PET-MAD-S 1.6 (machine-learned potential) run on ZrTaSiSn in P3m1 (remark: without LO-TO splitting) finished: top optical phonon = 437 cm⁻¹
SevenNet-l3i5 (machine-learned potential) run on Ag2BiAsSe4 in Imma (remark: without LO-TO splitting) finished: top optical phonon = 179 cm⁻¹